HSE gives CrS (#131) a calculated direct band gap of 2.85 eV.
HSE predicts that Lu2S3 (Pnma) has a calculated direct band gap of 1.42 eV.
HSE gives Na3HSe (Pm-3m) a calculated direct band gap of 4.06 eV.
HSE06+D3 gives NaZnSb (#62) a calculated direct band gap of 0.87 eV, a calculated density of 5.30 g/cm³ and a decomposition energy (negative if stable) of 8 meV per atom.